First-principles data

According to r²SCAN+D3(BJ), Pd2PtNiS8 (space group C2/m) has a mixing enthalpy with respect to R-3m Pt3NiS8 and R-3m Pd3NiS8 of -0.239 meV per atom.